| formula | symmetry | system | functional | result | experiment |
|---|---|---|---|---|---|
| ZrSn3O8 | Immm | temperature: 300 | Boltzmann equation in r²SCAN | mean lattice thermal conductivity at 300 K by the Boltzmann equation in r2SCAN 28.22 W/(m K); lattice thermal conductivity in its worst direction at 300 K by the Boltzmann equation in r2SCAN 25.43 W/(m K); ratio of the best direction's lattice thermal conductivity to the worst's at 300 K by the Boltzmann equation in r2SCAN 1.32; mean width of the phonons, as a share of their frequency, at 300 K by the Boltzmann equation in r2SCAN 1.00 %; share of the lattice thermal conductivity that is tunnelling between modes at 300 K by the Boltzmann equation in r2SCAN 1.00 % | - |
| HgZnI4 | I4_1cd | temperature: 300 | Boltzmann equation in r²SCAN | mean lattice thermal conductivity at 300 K by the Boltzmann equation in r2SCAN 0.15 W/(m K); lattice thermal conductivity in its worst direction at 300 K by the Boltzmann equation in r2SCAN 0.13 W/(m K); ratio of the best direction's lattice thermal conductivity to the worst's at 300 K by the Boltzmann equation in r2SCAN 1.34; mean width of the phonons, as a share of their frequency, in r2SCAN at 300 K 6.8 %; share of the lattice thermal conductivity that is tunnelling between modes in r2SCAN at 300 K 53 % | - |
| wurtzite AlN | P63mc | temperature: 300 | Boltzmann equation in r²SCAN | mean lattice thermal conductivity at 300 K by the Boltzmann equation in r2SCAN 336.69 W/(m K); lattice thermal conductivity in r2SCAN at 300 K in the worst direction 312 W/(m K); ratio of the best direction's lattice thermal conductivity to the worst's at 300 K by the Boltzmann equation in r2SCAN 1.12; mean width of the phonons, as a share of their frequency, at 300 K by the Boltzmann equation in r2SCAN 0.20 %; share of the lattice thermal conductivity that is tunnelling between modes at 300 K by the Boltzmann equation in r2SCAN 0.00 % | thermal conductivity 260 W/(m K) (ceramic, >99.8% purity) |
| CuSbTeSe | Pnma | temperature: 300 | Boltzmann equation in r²SCAN+rVV10 | mean lattice thermal conductivity at 300 K by the Boltzmann equation in r2SCAN 1.73 W/(m K); lattice thermal conductivity in its worst direction at 300 K by the Boltzmann equation in r2SCAN 0.97 W/(m K); ratio of the best direction's lattice thermal conductivity to the worst's at 300 K by the Boltzmann equation in r2SCAN 2.40; mean width of the phonons, as a share of their frequency, at 300 K by the Boltzmann equation in r2SCAN 3.86 %; share of the lattice thermal conductivity that is tunnelling between modes at 300 K by the Boltzmann equation in r2SCAN 6.27 % | - |
| GaAlP2 | I-42d | temperature: 300, grain: 20 | Boltzmann equation in r²SCAN | mean lattice thermal conductivity at 300 K by the Boltzmann equation in r2SCAN 45.65 W/(m K); lattice thermal conductivity in its worst direction at 300 K by the Boltzmann equation in r2SCAN 45.19 W/(m K); ratio of the best direction's lattice thermal conductivity to the worst's at 300 K by the Boltzmann equation in r2SCAN 1.03; mean width of the phonons, as a share of their frequency, at 300 K by the Boltzmann equation in r2SCAN 0.46 %; share of the lattice thermal conductivity that is tunnelling between modes at 300 K by the Boltzmann equation in r2SCAN 0.50 %; mean lattice thermal conductivity in r2SCAN at 300 K in grains of 20 nm 5.3 W/(m K) | - |
| ZnAl2SiN4 | I-4 | temperature: 300, grain: 20 | Boltzmann equation in r²SCAN | mean lattice thermal conductivity at 300 K by the Boltzmann equation in r2SCAN 70.68 W/(m K); lattice thermal conductivity in its worst direction at 300 K by the Boltzmann equation in r2SCAN 69.59 W/(m K); ratio of the best direction's lattice thermal conductivity to the worst's at 300 K by the Boltzmann equation in r2SCAN 1.05; mean width of the phonons, as a share of their frequency, at 300 K by the Boltzmann equation in r2SCAN 0.34 %; share of the lattice thermal conductivity that is tunnelling between modes at 300 K by the Boltzmann equation in r2SCAN 0.19 %; mean lattice thermal conductivity in r2SCAN at 300 K in grains of 20 nm 10.8 W/(m K) | - |
| MgCdSb4 | F222 | temperature: 300 | Boltzmann equation in r²SCAN+rVV10 | mean lattice thermal conductivity at 300 K by the Boltzmann equation in r2SCAN 2.38 W/(m K); lattice thermal conductivity in its worst direction at 300 K by the Boltzmann equation in r2SCAN 1.68 W/(m K); ratio of the best direction's lattice thermal conductivity to the worst's at 300 K by the Boltzmann equation in r2SCAN 1.74; mean width of the phonons, as a share of their frequency, at 300 K by the Boltzmann equation in r2SCAN 1.54 %; share of the lattice thermal conductivity that is tunnelling between modes at 300 K by the Boltzmann equation in r2SCAN 2.27 % | - |
| zinc-blende beryllium telluride | - | temperature: 300 | Boltzmann equation in r²SCAN+rVV10 | mean lattice thermal conductivity at 300 K by the Boltzmann equation in r2SCAN 83.51 W/(m K); lattice thermal conductivity in its worst direction at 300 K by the Boltzmann equation in r2SCAN 83.51 W/(m K); ratio of the best direction's lattice thermal conductivity to the worst's at 300 K by the Boltzmann equation in r2SCAN 1.00; mean width of the phonons, as a share of their frequency, at 300 K by the Boltzmann equation in r2SCAN 0.20 %; share of the lattice thermal conductivity that is tunnelling between modes at 300 K by the Boltzmann equation in r2SCAN 0.26 % | - |